DFT results

NaBa₃Ru₂O₉ in P3̄m1, Sr-for-Ba substitution (SrBa) (site 1 of 2), site fraction 1/6 by PET-OMAD-S (machine-learned potential) → substitution energy 0.1 eV
Li5CuO4, (100) film, about 10 Å thick (on the ordered crystal's own axes), with Na for the outermost Li by PBEsol+DMFT → largest lasting magnetic moment of any d shell in the paramagnetic regime 0.016 μB, max. instantaneous d moment 0.804 μB
K₃HfTa₂O₉ in P3̄m1, neutral missing K atom (VK) (site 1 of 2), supercell of 45 atoms by HSE06 → N(E) within ~0.4 eV of EF 0.378 states/eV per atom
ordered BiOCl₀.₅Br₀.₅ in P4mm, 2D slab, 2 monolayers by r2SCAN+rVV10 → cleaving energy 0.4 J/m2
ordered Zr₀.₅Ti₁.₅Ge in Fmm2 by r2SCAN → N(E) within ~0.4 eV of EF 0.948 states/eV per atom
CaGa₄O₇ in C2/c, Hg-for-Ga substitution (HgGa) (site 2 of 2), site fraction 1/8 by HSE06 → theoretical largest energy gap near the Fermi level 2.411 eV, theoretical energy separation between the highest filled and lowest empty states 1.519 eV, total spin moment per cell 1 μB, max. atomic spin moment ms 0.561 μB
(100)-oriented AuCu₂SiS₄ surface in I4̄2m, 8.0-Å-thick slab by PBEsol → E_surf 0.6 J/m2
TiV₈Mo₃ in P3m1, Nb-for-vanadium substitution (Nb_{V}) (site 1 of 4), site fraction 1/24 by PBEsol → substitution energy 0.6 eV
(112̄0)-oriented NiAg₂Cu₄ surface in R3m, 5.3-Å-thick slab by r2SCAN → E_surf 1.4 J/m2
In5Ga2PSb6 in R3m, Sn substituting for In (site 4 of 5), 20% Sn by B3LYP (remark: doubtful) → total spin moment per cell 0.375 μB, max. atomic spin moment ms 0.111 μB
ordered ZrSe₀.₅Te₁.₅ in Pm, 2D slab, 2 monolayers by r2SCAN+D3(BJ) → mean nearest-neighbour distance 2.794 Å, z_max − z_min of the atomic positions 10.30 Å, average layer-to-layer distance 6.685 Å
(001)-oriented K₂CdSnS₄ surface in I4̄2m, 16.8-Å-thick slab by r2SCAN → theoretical bandgap 0.5 eV; vs expt.: bulk K2CdSnS4 (monoclinic): band gap = 2.2 eV
KNaTiF₆ in P312, neutral Cu interstitial defect (Cuᵢ), supercell of 27 atoms by HSE12 → theoretical largest energy gap near the Fermi level 2.503 eV, theoretical energy separation between the highest filled and lowest empty states 0.119 eV, total spin moment per cell 1 μB, max. atomic spin moment ms 0.468 μB
(100)-oriented TlFeSe₂ surface in C2/m, 10.3-Å-thick slab by HSE06 (remark: not the ground state; doubtful: it includes the strain energy of another functional's geometry) → E_surf 0.1 J/m2
(010)-oriented Li₃AlGa₂O₆ surface in Cm, 9.2-Å-thick slab by LDA → theoretical direct band gap 1.877 eV
MgCdZnSe₃ in P3m1 by PBEsol → stiffness matrix element C13 36.23 GPa, stiffness matrix element C33 90.46 GPa, stiffness matrix element C44 15.02 GPa, νH 0.349, polycrystalline longitudinal sound velocity 4.024 km/s, transverse elastic wave velocity in the polycrystal 1.938 km/s
(010)-oriented ordered Sc₀.₆Ga₀.₄N surface in Immm, 6.7-Å-thick slab by HISS → VBM depth below vacuum 4.8 eV
(101)-oriented CuSn₄ surface in P4/nbm, 4.3-Å-thick slab by r2SCAN → E_surf 0.4 J/m2
(110)-oriented Ti₂MnIn surface in P4/mmm, 8.5-Å-thick slab by HISS (remark: doubtful: it includes the strain energy of another functional's geometry) → E_surf 2.1 J/m2
TiSiO₄ in Pmmm by PBEsol → theoretical bandgap 1.2 eV
Ta5Nb in R-3m by MACE-MPA-0 (machine-learned potential) → atomic volume 19 Å^3/atom
(100)-oriented Pt₄Cu₃Sn surface in I4/mmm, 4.0-Å-thick slab by HSE06 → theoretical bandgap 0.0 eV
(112̄0)-oriented SrLaPd₂As₂ surface in P3̄m1, 6.5-Å-thick slab by mTASK → work function φ 3.2 eV
CaSi3 in I4/mmm, Al substituting for Si (site 2 of 2), 1 in 48 by HSE06 → N(E) within ~0.4 eV of EF 0.287 states/eV per atom